Within r2SCAN, Ga on the Si site adjacent to S on the C site in 4H-CSi (4H, +1 charge state, an Si site coordinated by 4 C (1.89–1.90 Å) and an C site coordinated by 4 Si (1.89 Å)) (remark: such values missed their lab check) is found to have an initial-state C 1s binding-energy shift from the perfect crystal (mean over 3 atoms 4.1 Å from the defect's centre) of 0.58 eV.